First-principles data

crystal; symmetry; functional; cohesive energy Ec including the spin-orbit interaction [eV/atom]
TiTa₂Nb₅; I4/mmm; DFT (r2SCAN); 6.41
La₂PtO₂; I4/mmm; DFT (r2SCAN); 6.44